Within r2SCAN, Ge-site As (As_Ge) in FeGe2 (iron digermanide) (space group I4/mcm) (1 in 16) is found to have an energy of substitution of 0.00 eV.

SnGeO4 (space group I4_1md) was studied in optB88-vdW, where its E_form equals -1.66 eV/atom.

Ru-site Re (Re_Ru) in Na4RuH6 (space group R-3c) (1 in 4) was studied in DD-PBE0, where its calculated E_LUMO − E_HOMO equals 2.659 eV, its total magnetization of the cell equals 1 μ_B and its largest on-site spin moment equals 0.944 μ_B.

Within optB88-vdW, ZrSnS4 (space group Imma) is found to have a K0 of 41 GPa.

Rh2ZnGe (space group P4/mmm) was studied in SevenNet-l3i5 (machine-learned potential), where its E_form equals -0.44 eV/atom.

Within r²SCAN+rVV10+SOC, a neutral Al-on-Zr antisite (site 2 of 5) in ScZr12Al3 (space group P4/mmm) (32-atom cell) is found to have a DOS near EF (about ±0.4 eV) of 0.946 states/eV per atom.

The (100) surface plane of Ba2HgSbBi (space group Cmc2_1) (4.9 Å film) was studied in HSE06, where its calculated band-gap energy equals 1.38 eV.

Ta-site Hf (Hf_Ta) (site 1 of 2) in Ti2TaNbC2 (space group P3m1) (25% Hf) was studied in LDA+SOC, where its DOS near EF (about ±0.4 eV) equals 0.787 states/eV per atom.